{"formula": "CuAu-ordered Ga2AsSb", "sg": "P-4m2, no. 115", "case": "+1% biaxial strain in the (001) plane", "xc": "PET-OMat-S (machine-learned potential)", "energy relative to the unstrained cell [meV/atom]": 1.421, "mean in-plane stress, positive in tension [GPa]": 0.830}
{"formula": "WMoAl10", "sg": "P312, no. 149", "xc": "EAM (force field)", "volume [Å³ per atom]": 17.0}
{"formula": "SrAl2ZrO6", "sg": "P4/mmm", "xc": "HSE06@PBE", "calculated smallest direct gap [eV]": 4.308}
{"formula": "Na2NiAlF7 weberite", "case": "+3.6% shear strain between [100] and [001]", "measured": "unstrained Na2NiAlF7 (Imma): saturation moment per atom = 0.0136 μB (spontaneous moment, extrapolated to 0 K, magnetisation)", "xc": "DFT (PBEsol)", "magnetic moment [μB per atom]": 0.18}
{"formula": "MoRuN2", "sg": "Cmc21", "xc": "DFT (PBEsol)", "density of states within about 0.4 eV of the Fermi level [states/eV per atom]": 0.615}
{"formula": "Hg5Se2Te3", "sg": "Cm, no. 8", "xc": "r2SCAN meta-GGA", "mean distance from the Hg site to its 4 nearest neighbours [Å]": 2.783}
{"formula": "Cd3HgZn2S6", "sg": "P3m1, no. 156", "xc": "DFT (PBE)", "hole mass (harmonic mean over directions) [m_e]": 0.362}
{"formula": "Mg3ZnO4", "sg": "Pm-3m", "case": "at 15 GPa", "xc": "DFT (PBEsol)", "static dielectric constant": 10.0}
{"formula": "Ba2ZrHfO6", "sg": "Fm-3m", "case": "on the lattice of Ba2ZrTiO6", "xc": "DFT (PBEsol)", "calculated smallest direct gap [eV]": 3.400}
{"formula": "Ti2TaPd3Si3", "sg": "Amm2, no. 38", "case": "+1.5% shear strain between [010] and [100]", "xc": "r2SCAN meta-GGA", "mean distance to the nearest neighbour [Å]": 2.498, "shortest distance from Ta to its first shell of neighbours [Å]": 2.642, "longest distance from Ta to its first shell of neighbours [Å]": 3.342}
{"formula": "TiN (titanium nitride)", "case": "+1% uniaxial strain along [001], other dimensions held", "xc": "GFN1-xTB (tight binding)", "remark": "without LO-TO splitting", "highest zone-center phonon [cm⁻¹]": 282}
{"formula": "Ge2PBr", "case": "atomically thin sheet, +2% biaxial strain in its plane", "xc": "DFT (PBEsol)", "mean distance to the nearest neighbour [Å]": 2.482, "height between the outermost atoms [Å]": 8.370, "shortest distance from Br to its first shell of neighbours [Å]": 2.664, "longest distance from Br to its first shell of neighbours [Å]": 2.664}
{"formula": "RbLiF2", "sg": "C2/c", "case": "-1% uniaxial strain along [100]", "xc": "HSE06@PBE", "calculated smallest direct gap [eV]": 8.680}
{"formula": "Ga2AlSb3", "sg": "P3m1, no. 156", "case": "-0.8% biaxial strain in the (0001) plane", "xc": "DFT (PBE)", "energy relative to the unstrained cell [meV/atom]": 1.472, "mean in-plane stress, positive in tension [GPa]": -0.935}
{"formula": "InPO4 (indium phosphate)", "sg": "Pnma, no. 62", "case": "+1.2% uniaxial strain along [010]", "xc": "PBE0@PBE", "calculated smallest direct gap [eV]": 5.731}
{"formula": "Sr2NbTiO6", "sg": "P4/mmm, no. 123", "xc": "DFT-LDA", "density of states within about 0.2 eV of the Fermi level [states/eV per atom]": 0.182}